orthorhombic Ag5CuSn2 [Pmm2], uniaxial strain ε = -2.4% along [100]
functional: PET-MAD-S 1.6 (machine-learned potential)
atomic volume: 18 Å^3/atom

trigonal Fe3Ir4Ni2Si3 [P-3m1]
functional: GGA-PBE
atomic volume: 13 Å^3/atom

tetragonal Co3Au5 [P4mm]
functional: PET-OMat-S (machine-learned potential)
atomic volume: 15 Å^3/atom

tetragonal Ta3Mo3N4 [P4mm]
functional: GGA-PBE
atomic volume: 12 Å^3/atom